| compound | case | theory | remark | result |
|---|---|---|---|---|
| the reaction Ru(EtCp)(dmpd)* → Ru(dmpd)* + (EtCp)* on Ru(0001) precovered with 0.6 (EtCp) per nm² | 1.59 nm² cell, dmpd: 2,4-dimethylpentadienyl | harmonic transition-state theory on r2SCAN+rVV10//rev-vdW-DF2 | the same calculation in rev-vdW-DF2 missed its lab check on clean surfaces' barriers; any barrier to entering the layer is left out; DFT didn't follow the whole path; the saddle is mainly another motion than the bond's breaking; may be too fast, as any rise to the separated fragments isn't counted | log10 of the probability of reaction per impinging gas molecule at 300 °C, provided the layer does not block it -0.2 |
| reaction Rh(cod)(Cp)* → Rh(cyclo[CH2CH2CHCHCH2CHCHCH])(Cp)* + H* on Rh(111) precovered with 5.1 O per nm² | 1.57 nm² cell, cod: 1,5-cyclooctadiene | harmonic transition-state theory on r2SCAN+rVV10//rev-vdW-DF2 | the same calculation in rev-vdW-DF2 missed its lab check on clean surfaces' barriers; any barrier to entering the layer is left out; the slab's lower magnetic state isn't used; may be too fast, as any rise to the separated fragments isn't counted | log10 of the probability of reaction per impinging gas molecule at 300 °C, provided the layer does not block it 0.0 |
| reaction Ir(MeCp)(chd)* → Ir(cyclo[C(CH2)CHCHCHCH])(chd)* + H* on Ir(111) precovered with 3.7 NH per nm² | 1.61 nm² cell, chd: 1,3-cyclohexadiene | harmonic transition-state theory on rev-vdW-DF2 | this method missed its lab check on clean surfaces' barriers; the search may have missed a lower arrangement of the layer; any barrier to entering the layer is left out; may be too fast, as any rise to the separated fragments isn't counted | log10 of the probability of reaction per impinging gas molecule at 300 °C, provided the layer does not block it -6.0 |
| reaction Cu(dmap)2* → Cu(dmap)* + dmap* on Al-terminated θ-CuAl2(001) precovered with 3.8 CH3 per nm² | 1.83 nm² cell, dmap: 1-dimethylamino-2-propoxide | harmonic transition-state theory on optB88-vdW//rev-vdW-DF2 | the same calculation in rev-vdW-DF2 missed its lab check on clean surfaces' barriers; the saddle has no imaginary mode on a rigid slab; the surface itself rearranges; the layer rearranges into a higher form than its reference, and a lower one may exist; the search may have missed a lower arrangement of the layer; may be too fast, as any rise to the separated fragments isn't counted | log10 of the probability of reaction per impinging gas molecule at 300 °C, provided the layer does not block it 0.0 |
| SiH2I2(ads) → SiHI2(ads) + H(ads) on MoSi2(112) (tetragonal, Si termination, O precoverage 12.1 nm⁻²) | lateral cell area: 1.24 nm² | harmonic transition-state theory on RPBE//rev-vdW-DF2 | the layer has a lower arrangement that the search missed; the surface itself rearranges; may include a further rebuilding of the surface | log10 of the probability of reaction per impinging gas molecule at 300 °C, provided the layer does not block it -19.1 |
| reaction Mo(N(CH3)2)4* → Mo(N(CH3)2)3* + N(CH3)2* on Mo(110) precovered with 11.4 O per nm² | lateral cell area: 1.75 nm² | harmonic transition-state theory on rev-vdW-DF2 | this method missed its lab check on clean surfaces' barriers; the layer has a lower arrangement that the search missed; the saddle has no imaginary mode on a rigid slab; the layer rearranges into a higher form than its reference, and a lower one may exist; getting through the layer probably has a higher barrier; may be too fast, as any rise to the separated fragments isn't counted | log10 of the probability of reaction per impinging gas molecule at 300 °C, provided the layer does not block it 0.0 |
| reaction NbCp(CO)4* → Nb(cyclo[CCHCHCHCH])(CO)4* + H* on Si-terminated NbSi2(10-12) precovered with 15.6 Nb per nm² | lateral cell area: 2.05 nm² | harmonic transition-state theory on r2SCAN+rVV10//rev-vdW-DF2 | the same calculation in rev-vdW-DF2 missed its lab check on clean surfaces' barriers; the barrier may be too high, as the path starts above the reactants' lowest state; may be too fast, as any rise to the separated fragments isn't counted | log10 of the reactive sticking coefficient at 300 °C 0.0 |
| Al(C2H5)3* → Al(C2H5)2* + C2H5* on the Al/Ni-terminated NiAl(110) surface with 12.8 preadsorbed Al atoms/nm² | lateral cell area: 0.94 nm² | harmonic transition-state theory on r2SCAN+rVV10//rev-vdW-DF2 | the same calculation in rev-vdW-DF2 missed its lab check on clean surfaces' barriers; no saddle, as the path falls straight to the products; may be too fast, as any rise to the separated fragments isn't counted | log10 of the reactive sticking coefficient at 300 °C 0.0 |
| elementary step C2H2* → 2CH* on Ti5Si3(0001) (Si/Ti-terminated) | - | harmonic transition-state theory on optB88-vdW//rev-vdW-DF2 | the same calculation in rev-vdW-DF2 missed its lab check on barriers; the saddle has no imaginary mode on a rigid slab; the program warned about an electronic state; the barrier may be too low, as DFT didn't follow the whole path | log10 of the reactive sticking coefficient at 300 °C 0.0 |
| the reaction Si3H8* → SiH3SiH2* + SiH3* on Si-terminated C54-TiSi2(111) precovered with 10.3 Cl per nm² | 1.36 nm² cell | harmonic transition-state theory on rev-vdW-DF2 | this method missed its lab check on clean surfaces' barriers; the layer has a lower arrangement that the search missed; the saddle has no imaginary mode on a rigid slab; the surface itself rearranges; counts from the reactant's rearranged layer; the top may be too high, as its layer is in a higher form than the reactant's; may include a further rebuilding of the surface | log10 of the probability of reaction per impinging gas molecule at 300 °C, provided the layer does not block it -22.9 |
| the reaction TiBr4* → TiBr3* + Br* on Al-terminated Al3Ti(110) | - | harmonic transition-state theory on r2SCAN+rVV10//rev-vdW-DF2 | the same calculation in rev-vdW-DF2 missed its lab check on barriers; may include the slab's own magnetism; no saddle was found on the path | log10 of the reactive sticking coefficient at 300 °C 0.0 |
| surface dissociation step N2H4* + * → NH2NH* + H* on Hf/N-terminated HfN(100) | - | harmonic transition-state theory on rev-vdW-DF2 | this method missed its lab check on barriers; the barrier may be too low, as DFT didn't follow the whole path | log10 of the reactive sticking coefficient at 300 °C 0.0 |